First-principles data

compound	symmetry	system	functional	exfoliation energy per unit area from dispersion-uncorrected HSE06 [meV/Å^2]
rhombohedral aluminium arsenite	R-3	scheme: MBD-FI, parts: layers	the tool for HSE06 with many-body dispersion	-3.2